First-principles data

With r2SCAN+rVV10, we obtain for the band of the antisymmetric stretch of H bonded to Hf and Si (the lower in wavenumber of 2 such; one mode per cell) at the reacting site after the step O-H* + SiH3(NSi2H6) → O-SiH3* + disilazane on hydroxylated (-111)-oriented monoclinic HfO2 surface with 2.3 × 10¹⁴ terminal and 2.3 × 10¹⁴ bridging OH per cm² (lateral cell size 1.3 nm²) (remark: such values missed their lab check in r2SCAN+rVV10; the product may have lower forms) a harmonic vibrational frequency of 1482 1/cm and a vibrational wavenumber in the harmonic approximation with hydrogen exchanged for deuterium of 1058 1/cm. Calculations on the first intermediate in the aqueous cleavage of the Si-O bond of Si(OSiH3)(OH)F-OSiH3 (a cluster model of SiO2) by F⁻ with NH4⁺ (3 further explicit waters, etchant at 1 mol/L, its parts already together, associative path; at this point: adduct) with ωB97M-V/SMD//B3LYP-D4 yield a bond order (Wiberg) of the Si–O linkage to the departing fragment of 0.65, an IAO net charge q(Si) of the central atom of 1.93 e and a partial charge on the leaving oxygen from intrinsic atomic orbital analysis of -1.01 e. With r2SCAN+rVV10, we obtain for a lone Rh adatom at a square-microfaceted A step on Al(111) (remark: this method missed its lab check on barriers; the adatom is metastable, as it's lower once it enters or rearranges the surface; it may sink or react before it hops) an E_d on the upper terrace (hop mechanism) of 0.161 eV and an E_d for hopping along the lower side of the step edge of 0.804 eV. Calculations on transition state 2 for aqueous-phase rupture of the In–P bond by H₂O in an In(OH)2(H2O)-PH2 cluster representing InP (4 further explicit waters, in pure water, hydrolysis; at this point: In-P breaks) with ωB97M-V/SMD//B3LYP-D4 yield a bond order (Wiberg) of the In–P linkage to the departing fragment of 0.14, an IAO net charge q(In) of the central atom of 1.54 e and a partial charge on the leaving phosphorus from intrinsic atomic orbital analysis of 0.09 e. With harmonic transition-state theory on optB88-vdW//rev-vdW-DF2, we obtain for the reaction SiH4* → SiH3* + H* on Si-terminated C54-TiSi2(111) precovered with 3.7 N(CH3)2 per nm² (1.36 nm² cell) (remark: the same calculation in rev-vdW-DF2 missed its lab check on clean surfaces' barriers; the barrier may be far too high, as the top wasn't joined to the reactant; any barrier to entering the layer is left out; no saddle, as the path falls straight to the products) a log10 of the reactive uptake coefficient at 300 °C, excluding site blocking by the layer of -6.1. With DD-PBE0 on HSE06 geometries, we obtain for the V_O-Ga_Ti complex in rutile (titanium dioxide) (charge 0, spin 1/2, about C1 symmetry, nucleus: Ti with 6 O at 2.00 to 2.02 Å, with the most spin) (remark: hardly checked against measurements for such a metal; the defect's images may have set the spin's place; the orbital term is left out, and may be large) a ⁴⁷Ti anisotropic hyperfine coupling b (A∥ = a + 2b) of 9.91 MHz. With r2SCAN with a full core hole, we obtain for an O atom (neighbours Zn at 1.91 Å (which has 4 O), Zn at 1.92 Å (4 O), Zn at 2.06 Å (4 O), Zn at 2.08 Å (5 O)) in amorphous Ga-Zn oxide (Ga:Zn = 1:5) (defect-free, quenched sample 5, 1 eV broadening, energy scale calibrated to ZnO's measured peak) (remark: not checked against measurements; a learned potential made the glass) a cross section at the 1st of 2 maxima in the O K-edge NEXAFS spectrum of 0.97 Mb and an O K-edge XANES peak height (absolute cross section, 2nd of 2 peaks) of 0.82 Mb. With PBEsol ΔSCF on r2SCAN+rVV10 geometries, we obtain for a Cl atom (in Cl2P; bonded to P; one of 2 alike) of reacted PCl3 (split into Cl2P (on Si) and Cl (on Si)) on Si(100)-2×1 surface saturated with H–Si–Si–OH dimers, all oriented the same way within a row (adsorbed at an areal density of 0.85/nm²) (remark: not checked against measurements; the surface is metastable, as it has a lower form; other products may be lower) a Cl 2p3/2 core-level shift (CLS) from the line of Cl bound to P in gas-phase PCl3 of -2.34 eV. With RPBE//rev-vdW-DF2, we obtain for the surface reaction Si2H6(ads) + Cl(ads) → SiH3SiH2(ads) + HCl(ads) on Ru(0001) bearing 5.9 preadsorbed Cl per nm² (simulation cell of 1.02 nm² in the surface plane) (remark: an adsorbate has partly split; the barrier may be too high, as the path starts above the reactants' lowest state; a lower path, on which other bonds change too, may exist; the barrier may be too low, as DFT didn't follow the whole path) a reverse activation barrier from the separately adsorbed products of 1.57 eV. With TASK on r2SCAN+rVV10 geometries, we obtain for a shorted capacitor of wurtzite Al0.67Sc0.33N (0001) between Pt(111) electrodes (8 cation planes thick, ordered alloy with zigzag chains of the rarer cation, fcc Pt strained to fit the film, single domain, with 1/3 O added for each outermost cation at its top interface, polarized toward the top interface) (remark: not checked against measurements; an interface reacted) a Δ(E_CBM − E_F) at the top interface relative to the stoichiometric termination of -1.43 eV. With HSE06 on r2SCAN geometries, we obtain for a Zn atom (bonded to 4 O; 3.22 Å from the defect) at an O vacancy holding one H (charge -1; as H on metal; the missing O was bonded to 1 In, 1 Ga and 1 Zn; nearest metals Zn at 1.7 Å, Ga at 1.7 Å, In at 2.3 Å, In at 2.8 Å and Zn at 3.2 Å) in amorphous phase of In-Ga-Zn-O with 2:1:3 cation stoichiometry (remark: such values missed their lab check; a learned potential made the glass; it may ionize in a larger cell; metals trap two of the electrons, and in HSE06 such forms are almost never as stable as charge +1) a nuclear quadrupole coupling constant C_Q of ⁶⁷Zn of -10.3 MHz. With r2SCAN molecular dynamics, we obtain for one impact of a neutral 35 eV Ar atom on pristine amorphous Al2O3 surface (at normal incidence, aiming point 0.1 Å from the highest-lying atom (O), impact line 0.10 Å from top O and 1.49 Å from Al 0.5 Å deeper than the top, slab temperature 0 K, depths taken below the host's highest atom, negative above it) (remark: the total energy wasn't well conserved; one trajectory, not a mean; a learned potential made the glass) an E_kin of the projectile at 1 fs of 35.01 eV, an E_kin of the projectile at 6 fs of 34.83 eV, an E_kin of the projectile at 11 fs of 32.91 eV, an E_kin of the projectile at 17.2 fs of 20.64 eV, an E_kin of the projectile at 19.5 fs of 15.10 eV and an E_kin of the projectile at 25.8 fs of 5.42 eV.